Simulation summary

Compound & Symmetry & Method & Mean density of states in a window of roughly ±0.2 eV centred on EF [states/eV per atom] \\
\hline
Ta2Nb3 & R-3m & DFT (PBE) & 1.279 \\